We ran HSE06 hybrid DFT on NbRuMo2 (P4/mmm, no. 123) and found that its computed E_gap is 0.00 eV.
We ran rMS-RPBEl on SrAgPtSi2 (I-4m2) and found that its density of states within about 0.2 eV of the Fermi energy is 0.460 states/eV per atom.